The band of the antisymmetric Si-H stretch of SiH2 bonded to C and Si (one mode per cell) at the reacting site before the step SiH2CH3* → SiH* + CH4(g) (at two bonded surface atoms (Si-SiH2CH3 and Si-H)) on otherwise H-passivated (110) surface of Si (1.3 nm² surface cell) was studied in r²SCAN+rVV10, where its harmonic vibrational wavenumber ν̃ equals 2207 cm^-1, its Morse estimate of the anharmonic vibrational wave number equals 2130 cm^-1 and its harmonic band position after H → D exchange equals 1594 cm^-1. The band of the torsion of OH bonded to Si (2 modes per cell) at the reacting site before the step Hf-O-H* + HfCl4 → Hf-O-HfCl3* + HCl (earlier: HfCl4 binds at O-H and loses Cl as HCl, then H2O replaces the grafted group's Cl with OH, releasing HCl (three times)) on OH-terminated α-cristobalite SiO₂(101) with 4.9 single Si-OH groups per nm² (1.6 nm² surface cell) was studied in rev-vdW-DF2 (remark: such values missed their lab check in r2SCAN+rVV10), where its intensity-weighted ⟨ν̃_harm⟩ equals 807 cm^-1.